{"compound": "Na5Cl3Br2", "space_group": "C2/m", "system": "(100) surface, 4.5 Å film", "method": "BLYP", "ionization potential [eV]": 6.00}
{"compound": "MnP-type NiSi", "space_group": "Pnma", "system": "(010) surface, film 5.1 angstroms in thickness", "method": "PBE", "work function [eV]": 4.62, "measured": "NiSi (Pnma): work function = 4.84 eV (approximate value)"}
{"compound": "rhombohedral Tl3AsSe3", "space_group": "R3m", "system": "neutral antisite Se on the As sublattice (Se_As), 28-atom supercell, referenced to the pure elements", "method": "r²SCAN", "formation energy [eV]": 1.29}
{"compound": "rhombohedral Ge2SiC", "space_group": "R3m", "system": "(11-20) surface, film 7.1 angstroms in thickness", "method": "LDA", "work function [eV]": 4.74}
{"compound": "trigonal ordered In0.5Al0.5N", "space_group": "P3m1", "system": "substitutional Pb impurity at the In site (Pb_In) (site 3 of 3), 1-in-9 replacement", "method": "r2SCAN+rVV10", "net spin moment of the cell [μB]": 0.960, "largest spin moment on one atom [μB]": 0.253}
{"compound": "trigonal ordered InP0.5Sb0.5", "space_group": "P3m1", "system": "neutral P vacancy (V_P), 36-site supercell", "method": "r²SCAN", "calculated gap between filled and empty levels [eV]": 0.000}
{"compound": "HfSnO4", "space_group": "P21/c", "system": "(001) surface, 5.3 Å film", "method": "PBE0@PBE", "electron affinity [eV]": 3.52}
{"compound": "monoclinic ZnCdMg2Te2O2", "space_group": "Pm", "method": "SevenNet-0 (machine-learned potential)", "remark": "doubtful: it relaxed to a cell whose proportions differ from the given one's by over 8%", "formation energy [eV per atom]": -1.15}
{"compound": "rhombohedral TaTiCN", "space_group": "R3m", "system": "(11-20) surface, film 4.6 angstroms in thickness", "method": "PBEsol", "surface energy [J/m²]": 3.40}
{"compound": "trigonal Co2Rh", "space_group": "P-3m1", "method": "PBE", "formation energy [eV per atom]": 0.07}
{"compound": "epsilon-TaN", "space_group": "P-62m", "system": "(10-10) surface, film 15.0 angstroms in thickness", "method": "optB88-vdW", "calculated band gap [eV]": 0.00, "measured": "bulk TaN (ε, hexagonal, P-62m): band gap = 0 eV (a metal, no gap)"}
{"compound": "rhombohedral HgSiCSe", "space_group": "R3m", "method": "PBE+D3(BJ)", "lattice constant a [Å]": 3.824, "lattice constant c [Å]": 18.98, "density [g/cm³]": 6.624, "mean distance to the nearest neighbour [Å]": 2.070, "mean spacing of the layers [Å]": 6.328}
{"compound": "TiVSi4", "space_group": "F222", "method": "MACE-MPA-0 (machine-learned potential)", "shear modulus (Hill average) [GPa]": 106.5, "Young's modulus (Hill average) [GPa]": 259.9}
{"compound": "monoclinic ordered Mg0.5Zn0.5Cl2", "space_group": "C2/m", "method": "PET-MAD-S 1.6+D3(BJ) (machine-learned potential)", "remark": "without LO-TO splitting", "highest zone-center phonon frequency [cm⁻¹]": 329}
{"compound": "WMoC", "space_group": "P3m1", "system": "(11-20) surface, 6.1 Å film", "method": "PBEsol", "mean distance to the nearest neighbour [Å]": 2.061, "distance between the film's outermost nuclei [Å]": 4.760, "shortest distance between two atoms [Å]": 2.017}
{"compound": "ilmenite-type SnMgO3", "space_group": "R-3", "system": "substitutional Na impurity at the Mg site (Na_Mg), 1-in-8 replacement", "method": "PET-OMat-S+D3(BJ) (machine-learned potential)", "substitution energy [eV]": 3.63}
{"compound": "MgYTl", "space_group": "P-62m", "system": "Al substituting for Mg, 11.1% Al", "method": "SCAN", "remark": "doubtful", "density of states within about 0.4 eV of the Fermi level [states/eV per atom]": 0.328}
{"compound": "NiAsP", "space_group": "Pca21", "system": "(010) surface, 16.7 Å film", "method": "MACE-MPA-0 (machine-learned potential)", "surface energy [J/m²]": 0.62}
{"compound": "cubic Au", "space_group": "Fm-3m", "method": "r²SCAN", "bulk modulus [GPa]": 155, "measured": "bulk modulus = 173.2 GPa (fcc, 293 K)"}
{"compound": "trigonal Ge4CSi3", "space_group": "P3m1", "method": "PBE", "formation energy [eV per atom]": 0.34}
{"compound": "low cristobalite (SiO2)", "system": "neutral Li interstitial defect (Li_i), O-rich environment, 24 atoms per supercell", "method": "rSCAN", "remark": "doubtful: it includes the strain energy of another functional's geometry", "formation energy [eV]": 1.64}
{"compound": "trigonal Sn2Si3Ge4C", "space_group": "P3m1", "method": "PBE", "formation energy [eV per atom]": 0.38}
{"compound": "monoclinic SnGe4Si7", "space_group": "Cm", "system": "substitutional P impurity at the Si site (P_Si) (site 2 of 7), with 3.57% phosphorus", "method": "r²SCAN", "calculated widest gap near the Fermi level [eV]": 0.323, "calculated gap between filled and empty levels [eV]": 0.000}
{"compound": "tetragonal GeSc2Te4", "space_group": "I-4m2", "method": "HSE03", "calculated band gap [eV]": 0.69}